Compound, Symmetry, Case, Theory, Remark, Result
SnGeS2, Pmn21, -, DFT-LDA, -, directional harmonic mean hole mass ⟨1/m_h*⟩⁻¹ 0.302 m₀
Ag6S2HCl, C2, -, PBE+D4, doubtful, directional harmonic mean hole mass ⟨1/m_h*⟩⁻¹ 1.195 m₀
InB7N8, "Cmm2, no. 35", at 8 GPa, GFN1-xTB (tight binding), doubtful, directional harmonic mean hole mass ⟨1/m_h*⟩⁻¹ 0.804 m₀
Cu2BrI, Pmc21, -, GFN1-xTB (tight binding), -, directional harmonic mean hole mass ⟨1/m_h*⟩⁻¹ 1.508 m₀; Voigt–Reuss–Hill shear modulus 14.27 GPa; E_Hill 39.17 GPa
HfPtSi, "F-43m, no. 216", -, revPBE, -, directional harmonic mean hole mass ⟨1/m_h*⟩⁻¹ 0.417 m₀
InAl2Sb2As, Imm2, -, GGA-PBEsol, -, directional harmonic mean hole mass ⟨1/m_h*⟩⁻¹ 0.119 m₀
BVO4, "I-4, no. 82", at 2 GPa, GGA-PBE, doubtful, directional harmonic mean hole mass ⟨1/m_h*⟩⁻¹ 2.666 m₀
w-boron nitride, -, -1.2% uniaxial strain along [1-100], DFT-LDA, -, directional harmonic mean hole mass ⟨1/m_h*⟩⁻¹ 0.695 m₀; strain energy 2.512 meV atom⁻¹; uniaxial normal stress (compression negative) -11.70 GPa
BiSi2NbO8, "I-4m2, no. 119", +1.5% uniaxial strain along [001], GGA-PBE, -, directional harmonic mean hole mass ⟨1/m_h*⟩⁻¹ 0.571 m₀; strain energy 2.722 meV atom⁻¹; uniaxial normal stress (compression negative) 4.971 GPa
GaSc3O6, R3, -, GGA-PBEsol, doubtful, directional harmonic mean hole mass ⟨1/m_h*⟩⁻¹ 1.558 m₀
PbGeSeS3, P1, -, optB86b-vdW, doubtful, directional harmonic mean hole mass ⟨1/m_h*⟩⁻¹ 0.575 m₀
BST 50/50, "Fm-3m, no. 225", +0.5% uniaxial strain along [110], r2SCAN meta-GGA, doubtful, directional harmonic mean hole mass ⟨1/m_h*⟩⁻¹ 1.171 m₀
CdZn3O4, Amm2, -, WC, -, directional harmonic mean hole mass ⟨1/m_h*⟩⁻¹ 0.264 m₀; Voigt–Reuss–Hill shear modulus 26.14 GPa; E_Hill 73.76 GPa; ν_VRH 0.411; isotropic aggregate V_P 5.434 km/s
In2Al2S3Se, Pm, +0.75% biaxial strain in the (010) plane, DFT-LDA, -, directional harmonic mean hole mass ⟨1/m_h*⟩⁻¹ 0.539 m₀
Ba2TiSnO6, "P4/mmm, no. 123", -, GGA-PBE, -, directional harmonic mean hole mass ⟨1/m_h*⟩⁻¹ 1.279 m₀
ScAlN2, "R-3m, no. 166", +2% uniaxial strain along [11-20], r2SCAN meta-GGA, -, directional harmonic mean hole mass ⟨1/m_h*⟩⁻¹ 0.484 m₀; strain energy 4.869 meV atom⁻¹; uniaxial normal stress (compression negative) 7.679 GPa
zinc-blende AlAs, F-43m, +0.5% biaxial strain in the (001) plane, WC, -, directional harmonic mean hole mass ⟨1/m_h*⟩⁻¹ 0.227 m₀; strain energy 0.375 meV atom⁻¹; direction-averaged in-plane stress σ_ip (positive for tension) 0.528 GPa
chalcopyrite CuBS2, -, -2.4% biaxial strain in the (001) plane, DFT-LDA, -, directional harmonic mean hole mass ⟨1/m_h*⟩⁻¹ 0.593 m₀
GaAl3O6, "Cm, no. 8", -2% biaxial strain in the (100) plane, GGA-PBE, -, directional harmonic mean hole mass ⟨1/m_h*⟩⁻¹ 3.735 m₀; strain energy 7.570 meV atom⁻¹; direction-averaged in-plane stress σ_ip (positive for tension) -6.023 GPa
rhombohedral tetraaluminium tricarbide, -, +3.6% biaxial strain in the (11-20) plane, GGA-PBEsol, doubtful, directional harmonic mean hole mass ⟨1/m_h*⟩⁻¹ 0.644 m₀
alpha-sodium aluminum dioxide, "R-3m, no. 166", -1% uniaxial strain along [1-100], revPBE, doubtful, directional harmonic mean hole mass ⟨1/m_h*⟩⁻¹ 1.123 m₀
raspite (PbWO4), P21/c, -0.5% uniaxial strain along [100], GGA-PBE, -, directional harmonic mean hole mass ⟨1/m_h*⟩⁻¹ 0.772 m₀; strain energy 0.112 meV atom⁻¹; uniaxial normal stress (compression negative) -0.238 GPa
GaAl2As3, "Imm2, no. 44", -, GGA-PBEsol, -, directional harmonic mean hole mass ⟨1/m_h*⟩⁻¹ 0.182 m₀
GeSiO4, "Pc, no. 7", +1.5% biaxial strain in the (001) plane, DFT-LDA, -, directional harmonic mean hole mass ⟨1/m_h*⟩⁻¹ 3.572 m₀; strain energy 0.591 meV atom⁻¹; direction-averaged in-plane stress σ_ip (positive for tension) 0.798 GPa
Sn2Ge2Se3Te, "Pm, no. 6", +0.8% uniaxial strain along [010], rev-vdW-DF2, -, directional harmonic mean hole mass ⟨1/m_h*⟩⁻¹ 0.233 m₀; strain energy 0.188 meV atom⁻¹; uniaxial normal stress (compression negative) 0.377 GPa
Mg2TiSiO6, "R3, no. 146", +1.2% uniaxial strain along [11-20], GGA-PBEsol, doubtful, directional harmonic mean hole mass ⟨1/m_h*⟩⁻¹ 2.056 m₀
potassium metatantalate, "Pm-3m, no. 221", -, r2SCAN meta-GGA, doubtful, directional harmonic mean hole mass ⟨1/m_h*⟩⁻¹ 1.472 m₀
MgCdZnS3, P3m1, -, GGA-PBE, -, directional harmonic mean hole mass ⟨1/m_h*⟩⁻¹ 0.489 m₀; Voigt–Reuss–Hill shear modulus 21.37 GPa; E_Hill 57.10 GPa; elastic stiffness constant C11 91.84 GPa; elastic stiffness constant C12 42.86 GPa
MgCd2ZnO4, "P3m1, no. 156", -1% biaxial strain in the (11-20) plane, AM05, -, directional harmonic mean hole mass ⟨1/m_h*⟩⁻¹ 0.336 m₀
Rb2MgZnF6, "P4/mmm, no. 123", -, GGA-PBEsol, doubtful, directional harmonic mean hole mass ⟨1/m_h*⟩⁻¹ 1.171 m₀
GeSiS2Se2, "P1, no. 1", P1 order with 58% unlike pairs, rVV10, doubtful, directional harmonic mean hole mass ⟨1/m_h*⟩⁻¹ 0.640 m₀
In2Ga4ScAlSe12, "P1, no. 1", -1.5% biaxial strain in the (010) plane, GGA-PBEsol, -, directional harmonic mean hole mass ⟨1/m_h*⟩⁻¹ 0.854 m₀; strain energy 1.692 meV atom⁻¹; direction-averaged in-plane stress σ_ip (positive for tension) -0.758 GPa